DFT results

Calculations on HfCl4 adsorbed on a full inhibitor layer of dichlorodimethylsilane (bound by SiMe2Cl2 + H* → SiC2H6Cl* + HCl; 3.3 per nm²), less one molecule per cell, on a-HfO₂ with a surface OH coverage of 6.7 per nm² (1.19 nm² periodic slab model) with transition-state theory on optB88-vdW//r2SCAN+rVV10 (remark: not checked against measurements; one patch of a glass that a learned potential made; with estimated vibrations) yield an activation energy for molecular desorption from the Arrhenius equation at 250 °C of 1.07 eV, a log10 k_des (k_des in s⁻¹) for desorption of the intact molecule at 150 °C of 5.1, a log10 k_des (k_des in s⁻¹) for desorption of the intact molecule at 250 °C of 7.5 and a log10 k_des (k_des in s⁻¹) for desorption of the intact molecule at 350 °C of 9.2.
With transition-state theory on rev-vdW-DF2//r2SCAN+rVV10, we obtain for the reaction LaCp3 → La(C5H5)2* + C5H5* (LaCp3 = tris(cyclopentadienyl)lanthanum) at a full inhibitor layer of butanethiol (bound by BuSH → C4H9S* + ½ H2; 5.6 per nm²) on TiN(100) (clean surface) (A = 1.78 nm², P = 10 Pa) (remark: not checked against measurements; a surface atom is drawn up, over an unknown barrier; from a constrained structure, not a true saddle; its electronic state is in doubt; the inhibitors move aside, over an unknown barrier; the reference layer relaxed to a lower form; the top may be a constrained point on the way into the layer; with estimated vibrations) a lg(k/s⁻¹) for the reaction starting from the adsorbed state, 250 °C of -73.5.
Calculations on the reaction [C2H2N3]H* + Ru(EtCp)2 → [C2H2N3]Ru(EtCp)* + EtCpH (Ru(EtCp)2 = bis(ethylcyclopentadienyl)ruthenium) at a full inhibitor layer of 1,2,4-triazole (bound by triazole → C2H3N3*; 3.8 per nm²) on clean (0001) surface of ruthenium (A = 1.57 nm², P = 10 Pa) with transition-state theory on rev-vdW-DF2//r2SCAN+rVV10 (remark: not checked against measurements; the product can fall back, so it assumes a further step that takes 1 s; with estimated vibrations) yield a log₁₀ of the net reaction rate per surface site (s⁻¹) at 150 °C, side reactions ignored of -30.1, a log₁₀ of the net reaction rate per surface site (s⁻¹) at 250 °C, side reactions ignored of -23.6 and a log₁₀ of the net reaction rate per surface site (s⁻¹) at 350 °C, side reactions ignored of -19.1.
Calculations on MoCl5 adsorbed on a full inhibitor layer of phenol (bound by phenol + OH* → C6H5O* + H2O; 4.1 per nm²), less one molecule per cell, on a-SiO₂ with a surface OH coverage of 4.1 per nm² (A = 1.45 nm², P = 10 Pa) with transition-state theory on r2SCAN+rVV10 (remark: not checked against measurements; one patch of a glass that a learned potential made; the slab has a lower form; with estimated vibrations) yield a base-10 logarithm of the equilibrium fractional coverage of the intact adsorbate at 400 °C, without reactions of -8.1.
With transition-state theory on rev-vdW-DF2//r2SCAN+rVV10, we obtain for the reaction C11H26NSi* → C8H17* + C3H9NSi* at a full inhibitor layer of (dimethylamino)dimethyl(octyl)silane (bound by SiMe2(nOct)(NMe2) → SiC11H26N* + CH3*; 1.3 per nm²) on bare W(110) (1.48 nm² cell) (remark: r2SCAN+rVV10 missed its lab check on layers' densities and losses; an unconfirmed saddle; the products may lie far above their lowest places; the saddle may be that of another motion; with estimated vibrations) a base-10 logarithm of the reverse rate coefficient in s⁻¹ at 250 °C of 6.5.
With optB88-vdW//r2SCAN+rVV10, we obtain for Co(CO)3(NO) adsorbed on a full inhibitor layer of butanethiol (bound by BuSH → C4H9S* + ½ H2; 6.1 per nm²) on clean (111) surface of copper (1.48 nm² periodic slab model) (remark: not checked against measurements) an adsorption energy of the intact molecule, negative when bound of -0.44 eV.